First-principles data

| Crystal | Case | Method | Remark | ¹⁷O QCC (C_Q) [MHz] | EFG asymmetry parameter η |
|---|---|---|---|---|---|
| InGaZnO4 (amorphous, low density, 5.24 g/cm³) | O atom (bonded to 1 In, 1 Ga and 2 Zn; to 1 In, 1 Ga and 1 Zn without the defect; 2.79 Å from the defect) at an O vacancy (charge +2; the missing O was bonded to 1 In, 1 Ga and 1 Zn; nearest metals In at 1.8 Å, Zn at 2.1 Å, Ga at 2.5 Å, Zn at 2.8 Å and Zn at 3.1 Å) | DFT (r2SCAN) | such values missed their lab check; a learned potential made the glass; includes a lasting rearrangement of the glass | -2.69 | 0.39 |